DFT results

Au4 Ba3 Sn2 Sr1 (C2, monoclinic); SCAN+rVV10 (remark: doubtful: it includes the strain energy of another functional's geometry); formation energy referenced to the Immm phases of Ba2Au2Sn and Sr2Au2Sn: 6.570 meV atom⁻¹
Au2 Ba1 Sn1 Sr1 (C2, monoclinic); PET-MAD-S 1.6 (machine-learned potential); formation energy referenced to the Immm phases of Ba2Au2Sn and Sr2Au2Sn: 12.90 meV atom⁻¹
Au4 Ba1 Sn2 Sr3 (C2, monoclinic); SCAN+rVV10 (remark: doubtful: it includes the strain energy of another functional's geometry); formation energy referenced to the Immm phases of Ba2Au2Sn and Sr2Au2Sn: 7.384 meV atom⁻¹